{"formula": "Ag₅Mg₃F₁₂", "sg": "P6̄2m", "xc": "r2SCAN", "states at the Fermi level per eV per atom of its element (Ag 4d)": 1.21, "states at the Fermi level per eV per atom of its element (F 2p)": 0.19}
{"formula": "ScTiIn", "sg": "Cmcm", "xc": "r2SCAN", "nearest neighbours (Ti–In) [Å]": 2.90, "nearest neighbours (Sc–In) [Å]": 2.99}